Simulation summary

Calculations on AlGa₂InSb₃As [P1, #1] with MACE-MPA-0 (machine-learned potential) yield an isotropic shear modulus μ (Hill approximation) of 23.95 GPa, a Young's modulus (Voigt–Reuss–Hill average) of 61.72 GPa, a maximum zone-centre vibrational frequency of the computational cell of 297.4 cm^-1, a ΔH_mix relative to In₃AlSb₃As (Cm) and Ga₃AlSb₃As (Cm) of 5.844 meV atom⁻¹, a ν_H of 0.288 and an empirically estimated Vickers hardness of 3.617 GPa. With HSE06+D3(BJ), we obtain for SnTi₂S₂Se₄ [P3m1, #156] (at the lattice parameters of Hf₂SnS₂Se₄) a calculated energy band gap of 0.65 eV. Calculations on AgBa₂ [I4/mcm, #140] with rev-vdW-DF2 yield a D(E) averaged from about 0.2 eV below to about 0.2 eV above E_F of 1.224 states/eV per atom. With vdW-DF3-opt2, we obtain for AsSeBr [P2₁/m, #11] an average volume per atom of 26.5 Å3/atom. Calculations on AgCd₂Fe [P4/mmm, #123] ((001) biaxial strain, ε = +2%) with DFT (r2SCAN) yield a magnetic moment per atom of 0.71 Bohr magnetons per atom. With r2SCAN0, we obtain for GaAlZn₂P₂O₂ [Pc, #7] a calculated energy band gap of 3.08 eV. Calculations on AlZn₂AuLa [Imm2, #44] with PET-OMat-S (machine-learned potential) yield a min. optical phonon freq. at Γ (imag. as negative) of 63.49 cm^-1. Calculations on InBPSb [Pmm2, #25] with hybrid DFT (HSE06) yield an average volume per atom of 21.3 Å3/atom. Calculations on Ru₃LuB₂ [P6/mmm, #191] with DFT-PBEsol yield a c-axis resistivity scaling figure of merit (ρ_0λ) of 8.600 10⁻¹⁶ Ω m². Calculations on NbTaZr₂O₈F₂ [P2, #3] ((001) biaxial strain, ε = +0.75%) with PET-OMAD-S (machine-learned potential) (remark: without LO-TO splitting) yield a top zone-centre optical mode of 880 cm^-1. With AFQMC, we obtain for B3 MgS a cohesive energy per atom of 3.983 eV/atom. Experiment gives MgS (Fm-3m) a cohesive energy of 185 kcal/mol (298 K). Calculations on CoGa2Se4 [I-42m] (+0.75% biaxial strain in the (001) plane) with DFT (r2SCAN) yield a calculated energy band gap of 1.23 eV.